DFT results

Q: What does r2SCAN give for the (111) surface of NpPd3 (Pm-3m) (ending in NpPd3 over NpPd3)?
A: The work function φ is 3.83 eV.

Task: estimate the r2SCAN result for the Ru₂O₅(100) surface (C2/c) (top layer O, then Ru).
Answer: work function φ 5.71 eV

Q: What does r²SCAN+rVV10 give for the CdHgTeSe(0001) surface (R3m) (top layer Te, then Hg)?
A: The work function φ is 5.78 eV.

Q: What does r2SCAN give for the (0001) surface of TbPt2Sn (P63/mmc) (ending in half a plane of Pt over Tb)?
A: The work function φ is 3.57 eV.

Q: What does r2SCAN give for the (001) surface of Pt4Si (P4/nmm) (ending in 2 Pt over Si)?
A: The work function φ is 5.50 eV.

Q: What does r2SCAN give for the (101) surface of NdAu2Ge2 (I4/mmm) (ending in Au over Ge)?
A: The work function φ is 4.73 eV.

Q: What does r2SCAN give for the Cu₂MgY₂(110) surface (P4/mbm) (top layer half a plane of Mg, then Y)?
A: The work function φ is 3.46 eV.

Q: What does r²SCAN+rVV10 give for the ZnLa₃O(011) surface (Imma) (top layer La, then Zn)?
A: The work function φ is 3.03 eV.

Q: What does r2SCAN give for the Pt₂Sr(100) surface (Fd-3m) (top layer Sr, then 2 Pt)?
A: The work function φ is 2.35 eV.

Task: estimate the r2SCAN result for the Au₂Ca(101) surface (Imma) (top layer 2 Au, then Ca).
Answer: work function φ 4.45 eV

Q: What does r2SCAN give for the SnAu₂Ho₂(101) surface (P4₂/mnm) (top layer Au, then Ho)?
A: The work function φ is 3.65 eV.

Q: What does r2SCAN give for the (001) surface of Bi4Ru2O11 (P-1) (ending in half a plane of O over O)?
A: The work function φ is 5.33 eV.

Task: estimate the r2SCAN result for the NbTiO₄(11-1) surface (Cm) (top layer 3 O, then 2 Ti).
Answer: work function φ 4.73 eV

Task: estimate the r2SCAN result for the NiZr₃O(010) surface (Cmcm) (top layer 2 O, then Zr).
Answer: work function φ 3.24 eV

Q: What does r2SCAN give for the InPd₄Mg₃(101) surface (I4/mmm) (top layer Pd, then Mg, Pd and In)?
A: The work function φ is 4.28 eV.

Q: What does r2SCAN give for the IrSc₃C₄(100) surface (Immm) (top layer IrSc3C4, then IrSc3C4)?
A: The work function φ is 3.84 eV.

Task: estimate the r2SCAN result for the (10-11) surface of Ga2Hf5N3 (R-3m) (ending in Ga over Hf, Hf, N, N and Hf).
Answer: work function φ 3.65 eV

Q: What does r2SCAN give for the CuCaSrSi₃(111) surface (Fmmm) (top layer CuSi, then SrCa)?
A: The work function φ is 3.28 eV.

Q: What does r2SCAN give for the GaMgLa(11-21) surface (P-62m) (top layer MgGa, then La)?
A: The work function φ is 3.44 eV.

Q: What does r2SCAN give for the (131) surface of Co2As (Amm2) (ending in 2 As over Co)?
A: The work function φ is 4.65 eV.

Task: estimate the r2SCAN result for the Ga₄Pt₃La(001) surface (P4/mmm) (top layer La, then Pt).
Answer: work function φ 2.23 eV

Task: estimate the r2SCAN result for the AlPtZr(11-21) surface (P-62m) (top layer 2 Pt, then 2 Zr).
Answer: work function φ 4.14 eV

Task: estimate the r2SCAN result for the BiNbTi₂(100) surface (P4/mmm) (top layer half a plane of Ti, then NbBi).
Answer: work function φ 3.27 eV

Task: estimate the r2SCAN result for the Al₂₀V₂La(111) surface (Fd-3m) (top layer La, then 3 Al).
Answer: work function φ 3.57 eV

Task: estimate the r2SCAN result for the Ir₃La(01-12) surface (R-3m) (top layer 3 Ir, then La).
Answer: work function φ 4.02 eV

Task: estimate the r2SCAN result for the PtMn₃(001) surface (P-4m2) (top layer Mn, then Mn).
Answer: work function φ 4.51 eV

Q: What does r2SCAN give for the (0001) surface of Y3Mg3Ir2Pt (P-62m) (ending in Y3Pt over Mg3Ir2)?
A: The work function φ is 3.26 eV.

Task: estimate the r2SCAN result for the Zr₅HfN₅(001) surface (C2/m) (top layer Zr, then ZrN).
Answer: work function φ 3.02 eV

Task: estimate the r2SCAN result for the IrSr₂Si₃(111) surface (Fmmm) (top layer 2 Si, then 2 Sr).
Answer: work function φ 3.45 eV

Task: estimate the r2SCAN result for the RuMn(110) surface (Pm-3m) (top layer RuMn, then RuMn).
Answer: work function φ 4.40 eV

Q: What does r2SCAN give for the SnCuEr(20-21) surface (P6₃/mmc) (top layer half a plane of Er, then Sn)?
A: The work function φ is 3.93 eV.

Task: estimate the r2SCAN result for the L21 InAu₂Sc(100) surface (top layer half a plane of Au, then ScIn).
Answer: work function φ 4.37 eV